| Crystal | Space group | Functional | Remark | Formation energy per atom [eV/atom] |
|---|---|---|---|---|
| MoS2Se2Ta | P-6m2, hexagonal | GGA-PBEsol | doubtful: it includes the strain energy of another functional's geometry | -0.9 |
| GaNb | Cmcm, orthorhombic | LDA | - | -0.4 |
| InSeI | C2/m | MS2 | doubtful: it includes the strain energy of another functional's geometry | -0.6 |
| AlInSc | F-43m, cubic | HSE | - | -0.2 |
| Sc2TaRu3Si3 | Amm2 | PET-MAD-S 1.6 (machine-learned potential) | - | -0.9 |
| NTi3 | P6_322, hexagonal | RPA@r²SCAN | - | -1.0 |
| AlNbO6Sn2 | Pmm2, orthorhombic | LDA | doubtful: it includes the strain energy of another functional's geometry | -2.6 |
| S4Ti5 | I4/m, tetragonal | PET-OMat-S (machine-learned potential) | - | -1.3 |